Simulation summary

* MgHgZn6S4Se4 [Fmm2]: MS2 (remark: doubtful: it includes the strain energy of another functional's geometry) energy of mixing from HgZn3S2Se2 and MgZn3S2Se2 in the Pmm2 structure -1.887 meV/atom